Computed values

According to HSE, a regular Si atom (as a self-trapping site) near the interface of La-doped HfO2/SiO2 on Si(001) (0.6 Å into the amorphous HfO2 from interface 2, the first interface of SiO2 with HfO2, at a site bonded to 4 O, Fermi level at the VBM of Si) (remark: one site in one model; not checked against measurements) has a formation energy referenced to the neutral as-built site, charge state 0 of 0.00 eV.